compound; space group; system; theory; remark; static dielectric constant; lab value
wurtzite GaP; -; +1% axial strain in the [11-20] direction; DFT (PBEsol); doubtful; 12.4; unstrained GaP (zincblende, F-43m): static permittivity 10.75 (1.6 K, C-O pair spectrum)
Rb2O6IBr; No. 8; lattice parameters set to Cs2O6IBr values; DFT (PBEsol); -; 9.8; -
SnSSe; No. 164; -; r2SCAN+D3(BJ); -; 14.9; -
CdAs2O6; P-31m; -1.5% biaxial strain in the (0001) plane; DFT (PBEsol); -; 10.6; -
Na5Cl4Br; R-3m; -2.25% biaxial strain in the (0001) plane; DFT (PBEsol); -; 5.7; -
B2 CsBr; -; -; DFT (PBE); -; 9.6; static permittivity 6.67
ordered Sc0.5Al0.5N; No. 156; lattice parameters set to GaAlN2 values; DFT (PBE); -; 10.5; -
KMgHBr2; No. 47; -; DFT (PBEsol); -; 9.4; -